DFT results

compound, system, functional, remark, result
(101) surface of α-cristobalite SiO2 with a single-silanol density of 4.9 nm⁻², "etch step (*O)3Zr(OH) + HCl(g) → (*O)3ZrCl + H2O(g) (HCl replacing OH; Zr in place of the reacting Si atom), periodic slab with a lateral area of 1.63 nm²", r2SCAN+rVV10, this method missed its lab check on barriers; a higher saddle may lie on the way; the saddle covers only a later part of the step; the saddle may be that of another motion, "activation energy relative to the start of the reaction path 0.36 eV; transition-state energy relative to the separated reactants -0.92 eV; effective barrier (largest energy rise from an earlier to a later state along the pathway, including desorption) 0.89 eV"
"(2×1) Si(100) with F on every dimer atom, one each", "etch step (*Si)2(*SiF)Si• + SF6(g) → (*Si)2(*SiF)SiF + SF5(g) (the dangling bond taking F from SF6), lateral cell area of 1.18 nm²", rev-vdW-DF2//r2SCAN+rVV10, r2SCAN+rVV10 missed its lab check on barriers; semilocal DFT tends to lower or remove radicals' barriers, "ΔE‡ relative to the adsorbed state 0.23 eV; transition-state energy relative to the separated reactants 0.02 eV; overall activation energy with desorption included, taken as the largest climb from any state to a later one 0.23 eV"